Computed values

Within r²SCAN, Ag2CdSnS4 (space group I-42m) is found to have an electronic part of the relative permittivity at the r²SCAN level of 6.90.
Within r²SCAN, Mg2Sn2As3P (space group C2) is found to have an electronic part of the relative permittivity at the r²SCAN level of 9.22.
Within r²SCAN, YAl3N4 (space group Cm) is found to have an electronic part of the relative permittivity at the r²SCAN level of 5.02.
ZnGeAsP (space group Cc) was studied in r²SCAN, where its electronic part of the relative permittivity at the r²SCAN level equals 11.84.
Within r²SCAN, Zn2GeSiN4 (space group P21) is found to have an electronic part of the relative permittivity at the r²SCAN level of 5.11.
Within r²SCAN, scheelite CaWO4 is found to have an electronic part of the relative permittivity at the r²SCAN level of 3.62. In experiments on it, the electronic permittivity is 3.5 (single crystal, along c).
Within r²SCAN, Ba3GeO5 (space group I4/mcm) is found to have an electronic part of the relative permittivity at the r²SCAN level of 3.68.
Zn2BeO3 (space group Cc) was studied in r²SCAN, where its electronic part of the relative permittivity at the r²SCAN level equals 3.77.
Within r²SCAN, Mg4Ti5SnO16 (space group Cm) is found to have an electronic part of the relative permittivity at the r²SCAN level of 4.36.
LiDyW2O8 (space group P2/c) was studied in r²SCAN, where its electronic part of the relative permittivity at the r²SCAN level equals 4.07.
CdInAsS (space group R3m) was studied in r²SCAN, where its electronic part of the relative permittivity at the r²SCAN level equals 8.55.
RhI3 (space group C2/m) was studied in r²SCAN, where its electronic part of the relative permittivity at the r²SCAN level equals 8.09.
Within r²SCAN, K2Ag2GeS4 (space group Fddd) is found to have an electronic part of the relative permittivity at the r²SCAN level of 4.78.
Within r²SCAN, roquesite (CuInS2) is found to have an electronic part of the relative permittivity at the r²SCAN level of 9.17. As measured, it has an electronic permittivity of 6.3 (298 K, from refractive index squared).
Within r²SCAN, In24Al7SbN32 (space group P1) is found to have an electronic part of the relative permittivity at the r²SCAN level of 7.33.
Within r²SCAN, BeSiAsP (space group Cc) is found to have an electronic part of the relative permittivity at the r²SCAN level of 9.19.
ZnAs (space group Pbca) was studied in r²SCAN, where its electronic part of the relative permittivity at the r²SCAN level equals 16.37.
Ga2SnTe (space group I-42d) was studied in r²SCAN, where its electronic part of the relative permittivity at the r²SCAN level equals 16.24.
BiS2 (space group C2/m) was studied in r²SCAN, where its electronic part of the relative permittivity at the r²SCAN level equals 11.93.
Ag8Ge4TeSe4S7 (space group P1) was studied in r²SCAN, where its electronic part of the relative permittivity at the r²SCAN level equals 8.12.
Within r²SCAN, GaAs is found to have an electronic part of the relative permittivity at the r²SCAN level of 11.48. Experimentally, GaAs (F-43m) has an electronic permittivity of 10.92.
Within r²SCAN, Ba2SiSe4 (space group P21/m) is found to have an electronic part of the relative permittivity at the r²SCAN level of 5.17.
GaN was studied in r²SCAN, where its electronic part of the relative permittivity at the r²SCAN level equals 5.40. Experiment gives GaN (P63mc) an electronic permittivity of 5.35 (hexagonal, 298 K).
Ca2PbO4 (space group Pbam) was studied in r²SCAN, where its electronic part of the relative permittivity at the r²SCAN level equals 4.26.
Within r²SCAN, β-SrNH is found to have an electronic part of the relative permittivity at the r²SCAN level of 4.27.
Sc6WO12 (space group R-3) was studied in r²SCAN, where its electronic part of the relative permittivity at the r²SCAN level equals 4.82.
HgCd3S4 (space group I-42m) was studied in r²SCAN, where its electronic part of the relative permittivity at the r²SCAN level equals 6.23.
Ca3Ga2S6 (space group R-3m) was studied in r²SCAN, where its electronic part of the relative permittivity at the r²SCAN level equals 5.06.
Sn2O3 (space group R-3) was studied in r²SCAN, where its electronic part of the relative permittivity at the r²SCAN level equals 4.43.
LiMoS2 (space group P-1) was studied in r²SCAN, where its electronic part of the relative permittivity at the r²SCAN level equals 11.66.
Ca2Ga2S5 (space group P-3m1) was studied in r²SCAN, where its electronic part of the relative permittivity at the r²SCAN level equals 5.10.
Within r²SCAN, orthorhombic PrGaO3 is found to have an electronic part of the relative permittivity at the r²SCAN level of 4.52.